Calculated properties

rhombohedral Cu7AgO4 (R-3m, rhombohedral), [1-100] axis strained by -4.5%, remaining dimensions unchanged / DFT (PBE) / applied uniaxial stress (σ > 0 for tension) -5.687 GPa
orthorhombic HfGe2SiO8 (Cmmm, orthorhombic), +2.4% strain applied along the [010] axis / DFT (PBEsol) / applied uniaxial stress (σ > 0 for tension) 10.32 GPa
orthorhombic SnSi3 (Pmma, orthorhombic), +1.5% strain applied along the [010] axis / DFT (PBE) / applied uniaxial stress (σ > 0 for tension) 1.407 GPa
monoclinic WSnO5 (Pm, monoclinic), [001] axis strained by -3.6%, remaining dimensions unchanged / DFT (PBE) / applied uniaxial stress (σ > 0 for tension) -6.491 GPa
beta-trisilicon tetranitride, +3% strain applied along the [0001] axis / DFT (PBEsol) / applied uniaxial stress (σ > 0 for tension) 13.65 GPa
Ag3Cu9Sn4 (Pm), +3% uniaxial strain along [001] / RPBE / applied uniaxial stress (σ > 0 for tension) 1.731 GPa
rhombohedral AlGaO3 (R3c, rhombohedral), -3% strain applied along the [0001] axis / DFT (PBE) (remark: doubtful) / applied uniaxial stress (σ > 0 for tension) -9.857 GPa
hexagonal CuCo (P-6m2, hexagonal), -1.6% strain applied along the [11-20] axis / DFT (PBEsol) (remark: doubtful) / applied uniaxial stress (σ > 0 for tension) -4.205 GPa
tetragonal Pb4SSe3 (P4/mmm, tetragonal), -4.5% strain applied along the [001] axis / DFT (PBEsol) / applied uniaxial stress (σ > 0 for tension) -8.056 GPa
tetragonal Cu2ScPS2 (I4/mmm, tetragonal), -1% strain applied along the [100] axis / DFT (PBEsol) (remark: doubtful) / applied uniaxial stress (σ > 0 for tension) -0.975 GPa
orthorhombic Al2CuNi (Imm2, orthorhombic), -0.5% strain applied along the [001] axis / DFT (PBEsol) (remark: doubtful) / applied uniaxial stress (σ > 0 for tension) -0.883 GPa
B-α caesium tin iodide, [001] axis strained by +2%, remaining dimensions unchanged / DFT (r2SCAN) / applied uniaxial stress (σ > 0 for tension) 0.745 GPa